Within r²SCAN+U shifted to the HSE06 gap, Tl2Ni2TeO6 (C2/m) is found to have a calculated absorption onset energy minus bandgap of 0.56 eV, a direct absorption onset at α = 10 μm⁻¹ of 3.06 eV, a direct contribution to the absorption coefficient at 589 nm of 0.00 per μm and an ideal solar cell efficiency η (thickness L = 0.5 μm, direct absorption) of 11.2 %.
Within r²SCAN+U shifted to the HSE06 gap, PbMn3(PO4)3 (Imma) is found to have a calculated absorption onset energy minus bandgap of 0.01 eV, a direct absorption onset at α = 10 μm⁻¹ of 2.02 eV and an ideal solar cell efficiency η (thickness L = 0.5 μm, direct absorption) of 28.7 %.